DFT results

At the HSE06 on r2SCAN geometries level, a Zn atom (bonded to 4 O; 3.54 Å from the defect) at an O vacancy holding one H (charge +1; as H on metal; the missing O was bonded to 2 In and 2 Zn; nearest metals Zn at 1.9 Å, Zn at 2.0 Å, In at 2.2 Å, In at 2.4 Å and Ga at 3.3 Å) in amorphous In-Ga-Zn oxide (In:Ga:Zn = 5:1:3) (remark: such values missed their lab check; a learned potential made the glass) shows an electric quadrupole interaction constant C_Q(⁶⁷Zn) of 18.1 MHz.
According to HSE06 on r2SCAN geometries, a Zn atom (bonded to 4 O; 1.74 Å from the defect) at an O vacancy with two H 3.6 and 3.9 Å away (charge +2; as one H on metal and a hydroxyl; the missing O was bonded to 1 In and 3 Zn; the metals nearest to the vacant site are Zn at 1.7 Å, Zn at 2.2 Å, Zn at 2.2 Å, In at 2.5 Å and Zn at 3.0 Å) in amorphous InGaZnO_x (In/Ga/Zn molar ratio 2/1/3) (remark: such values missed their lab check; a learned potential made the glass) has an electric quadrupole interaction constant C_Q(⁶⁷Zn) of 20.5 MHz.
At the LAK on r2SCAN geometries level, a Zn atom (bonded to 4 O; 3.36 Å from the defect) at an O vacancy (charge 0; the missing O was bonded to 2 Ga and 1 Zn; nearest metals Zn at 1.5 Å, Ga at 1.9 Å, Ga at 2.4 Å, Zn at 3.2 Å and Zn at 3.4 Å) in amorphous oxide of Ga and Zn in the atomic ratio 1:2 (remark: such values missed their lab check; a learned potential made the glass) shows an electric quadrupole interaction constant C_Q(⁶⁷Zn) of 19.9 MHz.
According to HSE06 on r2SCAN geometries, a Zn atom (bonded to 3 O and 1 H; to 4 O without the defect; 1.80 Å from the defect) at interstitial H (charge -1; as H on metal; nearest metals Ga at 1.6 Å, Zn at 1.8 Å, Ga at 2.8 Å, Ga at 2.9 Å and Ga at 3.0 Å) in amorphous InGaZnO_x (In/Ga/Zn molar ratio 1/4/1) (remark: such values missed their lab check; a learned potential made the glass; usually not the lowest form at this charge) has an electric quadrupole interaction constant C_Q(⁶⁷Zn) of 23.6 MHz.
At the LAK on r2SCAN geometries level, a Zn atom (bonded to 4 O; 3.29 Å from the defect) at interstitial H (charge +1; as a hydroxyl; nearest metals Zn at 2.5 Å, Zn at 2.5 Å, Zn at 2.5 Å, In at 2.7 Å and In at 2.8 Å) in amorphous oxide of In and Zn in the atomic ratio 1:1 (remark: such values missed their lab check; a learned potential made the glass; includes a lasting rearrangement of the glass) shows an electric quadrupole interaction constant C_Q(⁶⁷Zn) of 21.1 MHz.
At the r2SCAN level, a Zn atom (with a share of the trapped electrons; neighbours O at 1.99, 2.05 and 2.10 Å; nearest metal Zn at 2.61 Å; 1.9 Å from the defect) at an O vacancy holding one H (charge -1; as H on metal; the missing O was bonded to 4 Zn; nearest metals Zn at 1.9 Å, Zn at 2.0 Å, Zn at 2.1 Å, Zn at 2.2 Å and Zn at 3.4 Å) in amorphous oxide of Ga and Zn in the atomic ratio 1:5 (remark: such values missed their lab check; a learned potential made the glass; it may ionize in a larger cell; metals trap two of the electrons, and in HSE06 such forms are almost never as stable as charge +1) shows an electric quadrupole interaction constant C_Q(⁶⁷Zn) of 10.9 MHz and an EFG tensor asymmetry of 0.78.
According to LAK on r2SCAN geometries, a Zn atom (bonded to 5 O; 3.49 Å from the defect) at interstitial H (charge -1; as a hydroxyl; nearest metals Ga at 2.6 Å, Ga at 2.6 Å, Ga at 2.8 Å, Ga at 3.4 Å and Zn at 3.4 Å) in amorphous InGaZnO_x (In/Ga/Zn molar ratio 2/3/1) (remark: such values missed their lab check; a learned potential made the glass; it may ionize in a larger cell; metals trap two of the electrons, and in HSE06 such forms are almost never as stable as charge +1) has an electric quadrupole interaction constant C_Q(⁶⁷Zn) of 24.3 MHz.
According to r2SCAN, a Zn atom (with a share of the trapped electrons; neighbours O at 2.07, 2.14, 2.19 and 2.27 Å; nearest metal Zn at 2.73 Å; 1.46 Å from the defect) at an O vacancy (charge 0; the missing O was bonded to 2 In and 2 Zn; nearest metals Zn at 1.4 Å, Zn at 1.5 Å, In at 2.4 Å, In at 2.6 Å and Zn at 3.6 Å) in amorphous In-Ga-Zn oxide (In:Ga:Zn = 3:1:1) (remark: such values missed their lab check; a learned potential made the glass; the sign means little, as η is near 1) has an electric quadrupole interaction constant C_Q(⁶⁷Zn) of -9.1 MHz and an EFG tensor asymmetry of 0.90.
At the r2SCAN level, a Zn atom (with a share of the trapped electrons; neighbours O at 2.02, 2.03 and 2.05 Å; nearest metal Zn at 2.43 Å; 2.4 Å from the defect) at an O vacancy (charge 0; the missing O was bonded to 1 Ga and 3 Zn; nearest metals Zn at 1.5 Å, Ga at 2.2 Å, Zn at 2.4 Å, Zn at 2.6 Å and Ga at 3.1 Å) in amorphous InGaZnO_x (In/Ga/Zn molar ratio 1/3/6) (remark: such values missed their lab check; a learned potential made the glass; it may ionize in a larger cell) shows an electric quadrupole interaction constant C_Q(⁶⁷Zn) of 17.4 MHz and an EFG tensor asymmetry of 0.79.
At the LAK on r2SCAN geometries level, a Zn atom (bonded to 3 O; 3.19 Å from the defect) at an O vacancy (charge 0; the missing O was bonded to 2 In, 1 Ga and 1 Zn; nearest metals In at 1.8 Å, Zn at 1.9 Å, In at 2.3 Å, Zn at 3.2 Å and Ga at 3.2 Å) in amorphous In-Ga-Zn oxide (In:Ga:Zn = 1:3:2) (remark: such values missed their lab check; a learned potential made the glass; includes a lasting rearrangement of the glass; the sign means little, as η is near 1) shows an electric quadrupole interaction constant C_Q(⁶⁷Zn) of 48.3 MHz.
According to r2SCAN, a Zn atom (bonded to 5 O at 2.02 to 2.22 Å) in amorphous Ga-Zn oxide (Ga:Zn = 1:1) (defect-free, quenched sample 5) (remark: such values missed their lab check; a learned potential made the glass) has an electric quadrupole interaction constant C_Q(⁶⁷Zn) of 11.1 MHz and an EFG tensor asymmetry of 0.52.
At the LAK on r2SCAN geometries level, a Zn atom (bonded to 4 O; 3.52 Å from the defect) at an O vacancy (charge 0; the missing O was bonded to 1 In and 3 Zn; nearest metals In at 2.1 Å, Zn at 2.2 Å, Zn at 2.5 Å, Zn at 2.7 Å and Zn at 3.1 Å) in amorphous oxide of In and Zn in the atomic ratio 1:5 (remark: such values missed their lab check; a learned potential made the glass; it may ionize in a larger cell) shows an electric quadrupole interaction constant C_Q(⁶⁷Zn) of 14.0 MHz.
According to r2SCAN, a Zn atom (bonded to 4 O at 1.89 to 2.12 Å) in amorphous In-Zn oxide (In:Zn = 2:1) (defect-free, quenched sample 6) (remark: such values missed their lab check; a learned potential made the glass) has an electric quadrupole interaction constant C_Q(⁶⁷Zn) of -29.7 MHz and an EFG tensor asymmetry of 0.68.
At the r2SCAN level, a Zn atom (bonded to 4 O; 3.25 Å from the defect) at an O vacancy (charge 0; the missing O was bonded to 2 In and 1 Zn; nearest metals In at 1.6 Å, Zn at 1.6 Å, In at 2.1 Å, Zn at 2.9 Å and Zn at 3.2 Å) in amorphous oxide of In and Zn in the atomic ratio 1:2 (remark: such values missed their lab check; a learned potential made the glass) shows an electric quadrupole interaction constant C_Q(⁶⁷Zn) of -20.9 MHz and an EFG tensor asymmetry of 0.23.
According to LAK on r2SCAN geometries, a Zn atom (bonded to 4 O; 2.76 Å from the defect) at an O vacancy holding one H (charge +1; as H on metal; the missing O was bonded to 1 In and 2 Ga; nearest metals Ga at 1.9 Å, In at 2.1 Å, Ga at 2.4 Å, Zn at 2.8 Å and In at 3.6 Å) in amorphous InGaZnO_x (In/Ga/Zn molar ratio 1/2/1) (remark: such values missed their lab check; a learned potential made the glass) has an electric quadrupole interaction constant C_Q(⁶⁷Zn) of 14.8 MHz.
At the LAK on r2SCAN geometries level, a Zn atom (bonded to 4 O; 2.46 Å from the defect) at interstitial H (charge -1; as a hydroxyl; nearest metals Ga at 2.3 Å, Zn at 2.5 Å, Ga at 2.5 Å, Ga at 2.8 Å and Zn at 3.0 Å) in amorphous In-Ga-Zn oxide (In:Ga:Zn = 1:1:2) (remark: such values missed their lab check; a learned potential made the glass; metals trap two of the electrons, and in HSE06 such forms are almost never as stable as charge +1; includes a lasting rearrangement of the glass) shows an electric quadrupole interaction constant C_Q(⁶⁷Zn) of 9.3 MHz.